First-principles data

K2NaIn3Cl6 (space group C2/m) was studied in r2SCAN+rVV10 shifted to the HSE06 gap, where its refractive index n (λ → ∞) equals 1.95, its electronic dielectric constant equals 3.81, its refractive index at 589 nm equals 2.04, its birefringence in the long-wavelength limit equals 0.055, its birefringence at a wavelength of 589 nm equals 0.089 and its νd equals 13.